Computed values

Formula, System, Method, Remark, Initial-state O 1s binding energy relative to the average for oxygen in the defect-free film [eV], Initial-state O 1s core-level binding energy shift relative to the same atom in the defect-free structure [eV]
low-density a-InGaZnO₄ (ρ = 5.53 g/cm³), "O atom (bonded to 2 In, 1 Ga and 1 Zn; 2.63 Å from the defect) at an O vacancy holding one H (charge -1; as H on metal; the missing O was bonded to 1 In, 1 Ga and 1 Zn; nearest metals Zn at 1.8 Å, In at 2.4 Å, Ga at 2.8 Å, In at 2.9 Å and Zn at 3.0 Å)", r2SCAN, "not checked against measurements; a learned potential made the glass; metals trap two of the electrons, and in HSE06 such forms are almost never as stable as charge +1; includes a lasting rearrangement of the glass; without the cell's charged background, about 0.2 eV higher per unit of positive charge; with the core hole its sign may differ", 0.24, -0.03